When gaseous CH2FCl⁺ (doublet, cation of: chlorofluoromethane) is calculated with ωB97X-D3(BJ), the H–C–H valence angle is 106 deg.

When gaseous CH2ClBr⁺ (doublet, cation of: bromochloromethane) is calculated with ωB97X-D3(BJ), the H–C–H valence angle is 117 deg.